Simulation summary

r²SCAN predicts that the tetragonal SrNiSi3 (100) surface in I4mm (10.4 Å thick film) has a work function of 3.7 eV. LDA predicts that a neutral vacant sulfur site (site 3 of 3) in monoclinic ordered MoS0.75Se0.75Te0.5 in Cm (24-atom cell, chemical potentials of the pure elements) (remark: doubtful: it includes the strain energy of another functional's geometry) has a formation energy of 4.1 eV.